DFT results

Ru-Co-Pt-Al compound Ru$_2$Co$_2$PtAl$_5$ (P4mm, tetragonal), V$_\text{Co}$ (q = 0) defect (14-fold site), 40 atoms per supercell by r2SCAN meta-GGA → mean outward NN displacement Δr around the defect -0.006 Å, largest atomic shift in the host crystal 0.039 Å
Rh-Cu compound Rh$_4$Cu$_5$ (I4/mmm, tetragonal), N$_\text{i}$ (q = 0) defect, 27 atoms per supercell by HSE06 hybrid DFT → density of states N(E) averaged over approximately E$_F$ ± 0.4 eV 0.584 states/eV per atom
K$_2$Li$_2$PbO$_4$ (potassium lithium lead oxide) (C2/m, monoclinic), Li$_\text{i}$ (q = 0) defect, 27-atom cell, chemical potentials of the pure elements by SevenNet-0 (machine-learned potential) → formation energy -1.24 eV
Ca$_2$LaAlN (calcium lanthanum aluminum nitride) (P4/mmm, tetragonal) by HSEsol+SOC → density of states N(E) averaged over approximately E$_F$ ± 0.4 eV 0.628 states/eV per atom
Pt$_2$AgB (platinum silver boride) (R3m, rhombohedral), (11$\bar{2}$0) surface, film thickness 9.1 Å by DFT (PBEsol) → electron work function 5.00 eV
In$_2$Bi$_2$Se$_5$ (indium bismuth selenide) (P$\bar{3}$m1, trigonal), Pb$_\text{In}$ defect, 1 of 14 replaced by HSE06+D3(BJ) (remark: doubtful: it includes the strain energy of another functional's geometry) → ΔE$_{sub}$ -0.33 eV
BaNbO$_3$ (barium niobium oxide) (P6$_3$/mmc, hexagonal), Sb$_\text{Nb}$ defect, 1 of 8 replaced by HSE06 hybrid DFT → calculated maximum gap around the Fermi energy 1.047 eV, calculated energy separation between the highest filled and lowest empty states 0.979 eV
Heusler AlRu$_2$Nb by rMS-RPBEl → density of states N(E) averaged over approximately E$_F$ ± 0.4 eV 0.086 states/eV per atom